Computed values

CdHg2STe2 (P3m1), (11-20) surface, 6.8 Å film by GGA-PBE → IP 5.3 eV